Calculated properties

Task: estimate the DFT (PBEsol) result for a neutral cobalt vacancy defect in tetragonal CoFe5Pt2 in I4/mmm (relative to the pure elements, supercell of 32 atoms).
Answer: formation energy 1.8 eV

Task: estimate the HSE06 hybrid DFT result for a neutral silver-on-bismuth antisite in trigonal Ag2BiPSr2 in P3m1 (relative to the pure elements, supercell of 24 atoms) (remark: doubtful: it includes the strain energy of another functional's geometry).
Answer: formation energy 2.0 eV

Task: estimate the HSE06 hybrid DFT result for the (11-20) surface of CoNi2Zn in R-3m (7.5 Å film) (remark: doubtful: the run may have ended in a false, metastable or unconverged electronic or spin state).
Answer: work function 4.1 eV

Task: estimate the DFT (PBEsol) result for trigonal C2Ga2TaTi3 in P3m1.
Answer: density of states within about 0.4 eV of the Fermi level 0.354 states/eV per atom

Q: What does HSE12 give for the (010) face of orthorhombic Bi2CaNbO8 in Cmmm (7.1 Å slab) (remark: doubtful: it includes the strain energy of another functional's geometry)?
A: The surface energy is 0.5 J/m2.

Task: estimate the r2SCAN meta-GGA result for the (100) face of orthorhombic Ge2HfO8Sn in Cmmm (9.7 Å slab).
Answer: electron affinity 6.7 eV

Q: What does r2SCAN meta-GGA give for monoclinic CoGe4Pt7 in Pm?
A: The formation energy is -0.3 eV/atom.

Q: What does TM give for Cs substituting for K in K2H2FeOF5 in C2/c (1 in 8) (remark: doubtful: it includes the strain energy of another functional's geometry)?
A: The substitution energy is 0.0 eV.

Q: What does optPBE-vdW give for a neutral fluorine vacancy defect (site 1 of 2) in orthorhombic AgCsF3 in Cmmm (30-atom host supercell)?
A: The density of states within about 0.4 eV of the Fermi level is 0.278 states/eV per atom.

Task: estimate the r²SCAN+rVV10 result for a neutral zinc vacancy defect (site 2 of 3) in orthorhombic Mg2Te7Zn5 in Imm2 (28-atom host supercell) (remark: doubtful: the moment doesn't fit the electron count, so bands are partly filled on this k-mesh).
Answer: net spin moment of the cell 1.631 μB and largest spin moment on one atom 0.264 μB

Q: What does DFT (PBEsol) give for vanadium at the aluminum position (11-fold site) in trigonal Al3Pt2 in P-3m1 (substituted fraction x = 1/27)?
A: The density of states within about 0.4 eV of the Fermi level is 0.246 states/eV per atom, the spin polarisation near the Fermi level is 17.72 %, the net spin moment of the cell is 1.045 μB and the largest spin moment on one atom is 1.016 μB.

Task: estimate the HISS result for tetragonal Ag2MgSe4Ti in I-4.
Answer: calculated band gap 2.4 eV

Task: estimate the r2SCAN meta-GGA result for the (100) face of orthorhombic Ir2Si in Pnma (13.1 Å slab).
Answer: mean distance to the nearest neighbour 2.408 Å, distance between the film's outermost nuclei 12.15 Å and shortest distance between two atoms 2.300 Å

Q: What does r2SCAN meta-GGA give for a thin film exposing the (110) face of Cl6Cs2NaTi (thickness t ≈ 11 Å)?
A: The electron affinity is 4.2 eV.

Q: What does PBEsol+DMFT give for copper at the cobalt position (14-fold site) in orthorhombic Al5Co6Ge in Cmmm (dopant: Cu, 8.33%)?
A: The largest lasting moment of a d shell in the paramagnet is 0.299 μB and the largest instantaneous moment of a d shell is 1.338 μB.

Q: What does r2SCAN meta-GGA give for the (10-10) face of trigonal PTe2Y3 in P-3m1 (14.3 Å slab)?
A: The surface energy is 1.1 J/m2.

Task: estimate the HISS result for the (11-20) face of rhombohedral P4Sn3 in R-3m (4.1 Å slab) (remark: doubtful: it includes the strain energy of another functional's geometry).
Answer: surface energy 0.5 J/m2

Task: estimate the r²SCAN+D3(BJ)+SOC result for the (100) surface of PdGeBi in C2/m (17.5 Å film) (remark: doubtful: it includes the strain energy of another functional's geometry).
Answer: surface energy 0.7 J/m2

Task: estimate the MACE-MPA-0 (machine-learned potential) result for trigonal Cu2LaO4Y in P-3m1.
Answer: shear modulus (Hill average) 35.16 GPa, Young's modulus (Hill average) 95.31 GPa, elastic constant C11 162.2 GPa, elastic constant C12 68.59 GPa, elastic constant C13 79.75 GPa and elastic constant C33 223.5 GPa

Q: What does N12 give for monoclinic Co3Mg2O8 in C2/m?
A: The density of states within about 0.4 eV of the Fermi level is 0.521 states/eV per atom, the spin polarisation near the Fermi level is -65.33 % and the largest spin moment on one atom is 0.603 μB.

Q: What does r2SCAN meta-GGA give for the (100) face of monoclinic OSc6Zr2 in C2/m (11.6 Å slab)?
A: The mean distance to the nearest neighbour is 2.580 Å, the distance between the film's outermost nuclei is 9.583 Å and the shortest distance between two atoms is 2.176 Å.

Task: estimate the SevenNet-l3i5 (machine-learned potential) result for the (110) surface of TiCu2Al in Fm-3m (4.2 Å film).
Answer: surface energy 1.5 J/m2

Q: What does r2SCAN meta-GGA give for substitutional titanium in hcp Fe (substituted fraction x = 1/36) (remark: doubtful: it includes the strain energy of another functional's geometry)?
A: The substitution energy is -5.0 eV.

Q: What does r2SCAN meta-GGA give for P substituting for As (site 4 of 7) in Ga4Al3As7 in Imm2 (1 in 14)?
A: The lattice constant a is 4.001 Å, the lattice constant b is 4.001 Å, the lattice constant c is 39.57 Å, the mean distance from the doped site to its 4 nearest neighbours is 2.388 Å and the change in volume per atom is -0.828 %.